Calculated properties

[DD-r²SCAN] β-Ga2O3 (C2/m), pair made of a N substitutional on O and the Ga vacancy, CN(Ga site) = 4 O at 1.84 Å on average, CN(O site) = 3 Ga at 1.87 Å on average, total moment 0 μ_B in the -2 charge state and 1 μ_B in the -3 charge state (remark: one charge is never the lowest (negative U); the pair isn't bound at some charges): (2-/3-) defect level above the top of the valence band = 3.39 eV, (2-/3-) defect level below the bottom of the conduction band = 2.15 eV
[r2SCAN] cubic Mo3Si (Pm-3n), solute La atoms, Δμi ≤ 0 and vacancy E_f ≥ 0 as the only bounds on the rich limits, no limits from other compounds (remark: this method missed its lab check): equilibrium activation energy Q for diffusion via Mo vacancies in the Mo-rich limit, measured from its lowest-energy site = 4.05 eV, activation energy for Mo-vacancy-mediated diffusion at equilibrium under Si-rich conditions, referenced to the most stable site = 3.60 eV
[rev-vdW-DF2] reaction Rh(Me-amd)(CO)2* → Rh(CH3NC(CH3)NCH2)(CO)2* + H* on Rh(111) precovered with 1.9 Me-amd per nm², 1.57 nm² cell, Me-amd: N,N'-dimethylacetamidinate (remark: this method missed its lab check on clean surfaces' barriers): energy barrier for the surface reaction from the adsorbed initial state = 0.81 eV, transition-state energy relative to the gas-phase reactant = -2.55 eV
[optB88-vdW on rev-vdW-DF2 geometries] bare (001) facet of the β polymorph of Mo2N, ordered monolayer of the thiol C8H18S (R-SH → RS* + ½ H2, R = octyl), 1-molecule cell, 5.54 molecules/nm² (remark: this kind of calculation missed its lab check; r2SCAN+rVV10's magnetism here may be an artefact; such changes were mostly too negative; noisy by about 0.05 eV): overlayer-induced change in work function ΔW = -1.32 eV
[LAK on r²SCAN geometries] amorphous Ga-Zn oxide (Ga:Zn = 1:1), O atom (bonded to 1 Ga and 3 Zn; 3.17 Å from the defect) at an O vacancy (charge +2; the missing O was bonded to 2 Ga and 1 Zn; nearest metals Zn at 1.5 Å, Ga at 2.1 Å, Ga at 2.9 Å, Zn at 3.1 Å and Ga at 3.3 Å) (remark: such values missed their lab check; a learned potential made the glass; includes a lasting rearrangement of the glass): ¹⁷O C_Q = 2.97 MHz
[r²SCAN on r²SCAN+rVV10 geometries] amorphous-phase As2Se3, reaction As-Se + HCl → As-Cl + H-Se of one molecule with one As-Se bond, a single typical 2.41 Å bond between the attacked As (bound to 3 Se) and the leaving Se (bound to 2 As, bond angle 93°) (remark: not checked against measurements; a learned potential made the glass): energy of the pre-reaction complex relative to the gas-phase molecule and the bare glass = 1.26 eV
[r²SCAN+rVV10] a shorted capacitor of wurtzite Ga0.67Sc0.33N (0001) between Re(0001) electrodes, 8 cation planes thick, ordered alloy with zigzag chains of the rarer cation, hcp Re strained to fit the film, single domain, at the interface that the polarization points away from (remark: not checked against measurements; an interface reacted): d_int (last cation plane of the film to first plane of the electrode) = 2.42 Å, rumpling of the electrode's first atomic plane = 0.21 Å, net charge of the nearer electrode half by Bader partitioning, normalised to interface area = 5.16 e/nm², mean Bader charge on the outermost nitrogen atoms of the film = -1.46 e, maximum N–cation rumpling at the film's termination (positive for N outward) = 1.24 Å
[r²SCAN+rVV10 on rescaled r²SCAN geometries] W2C (P-31m), N trapped at a vacancy of C, the lowest of the inequivalent C sites, N next to 6 W, including the vacancy's formation, N taken from NH3 with release of H2, removed C referred to the pure element (remark: not checked against measurements): energy of solution ΔE_sol (ZPE not included) = 0.75 eV, solution energy E_sol with r²SCAN ZPE = 0.33 eV
[r²SCAN+rVV10] Si(111), with one OH on each top Si atom, etch step (*Si)3Si(OH) + HF(g) + H2O(g) → (*Si)2SiF(OH) + *SiH + H2O(g) (HF breaking the Si-Si back bond, with H2O as the proton's relay), 1.15 nm² cell (remark: this method missed its lab check on barriers; a higher saddle may lie on the way): E_act (adsorbed reactants → TS) = 1.92 eV, ΔETS vs. isolated reactants = 0.13 eV, reverse activation barrier with respect to the adsorbed final state = 1.56 eV
[r²SCAN-D4/SMD//B3LYP-D4] aqueous cleavage of the Si-Si bond of SiF3-SiH2CH3 (a cluster model of carbon-doped silicon) by F⁻, extra explicit waters: 3, etchant: 1 M, mechanism: associative (remark: this method missed its lab check): effective activation Gibbs energy at 25 °C (maximum rise above the lowest preceding minimum, reactants included) = 84.9 kJ mol⁻¹, decadic logarithm of the Eyring–Polanyi rate per bond in s⁻¹ at 25 °C with etchant at 1 mol dm⁻³ = -2.1
[r2SCAN] hexagonal HfB2 (P6/mmm), (10-10)-oriented surface, AlB2-type structure, 16.3 Å slab, stepped surface, 4.69 × 4.69 Å cell at 96°, one of the two faces, B atom 1.72 Å below the topmost atom (remark: r2SCAN probably overstates the clean faces' magnetism): Bader effective charge Q = -0.79 e, minimum B-B distance = 1.724 Å
[r2SCAN] W (Im-3m), ordered Ta-for-W substitution (1 per 16 W sites), uncharged W15Ta ordered cell, symmetry Pm-3m, pulled along [100] under uniaxial stress: transverse strain perpendicular to the loading direction and to [010] at 15% tensile strain = -4.3 %, transverse strain perpendicular to the loading direction and to [010] at 17.5% tensile strain = -5.2 %, transverse strain perpendicular to the loading direction and to [010] at 18.8% tensile strain = -5.6 %, transverse strain perpendicular to the loading direction and to [010] at 20% tensile strain = -6.1 %
[r²SCAN+rVV10] dimerized Ge(100)-(2×1) surface with one H per dimer atom, after 12.5 O/nm² are adsorbed, reaction 1/2 O2(g) → O(surface), periodic surface cell, 1.28 nm² in area (remark: this method missed its lab check on metals; a rebuilt layer, which a real surface needn't reach): mean energy change of the reaction on going from zero to this coverage = -2.74 eV, ΔEr averaged over the coverage interval starting at 6.2 nm⁻² and ending at this coverage = -2.77 eV
[binary-encounter-Bethe (BEB) theory on G0W0 levels//ωB97X-D3(BJ)] gaseous AlH(SiH3), name: hydrido(silyl)aluminium (remark: not checked against measurements): ⟨σ_ion v⟩ for Maxwellian electrons at kT_e = 2 eV = 7.2e-16 m³/s, ⟨σ_ion v⟩ for Maxwellian electrons at kT_e = 3 eV = 4.3e-15 m³/s, ⟨σ_ion v⟩ for Maxwellian electrons at kT_e = 5 eV = 2.1e-14 m³/s, ⟨σ_ion v⟩ for Maxwellian electrons at kT_e = 10 eV = 8.8e-14 m³/s
[r2SCAN] amorphous In-Ga-Zn-O (In:Ga:Zn = 1:4:1), 102 O atoms, no defects, quench #4 (remark: not checked against measurements; a learned potential made the glass): mean initial-state O 1s BE of the 8 atoms with a first shell of 1 In, 2 Ga and 1 Zn minus that of all O atoms = 0.24 eV, mean initial-state O 1s BE of the 4 atoms with a first shell of 1 In, 1 Ga and 1 Zn minus that of all O atoms = -0.43 eV
[PBEsol on HSE06 geometries] BN (F-43m), B on N's site, charge 0, spin 1, about Cs symmetry, nucleus: N with 4 B at 1.56 to 1.57 Å, 2.53 Å from the atom with the most spin, mean of 2 alike (remark: the ground state is unsure): a_iso(¹⁴N) = 4.06 MHz, ¹⁴N anisotropic hyperfine constant b (A∥ = a + 2b) = 1.51 MHz, e²Qq/h (¹⁴N) = -0.20 MHz, Voronoi spin population of the atom = 0.051 electrons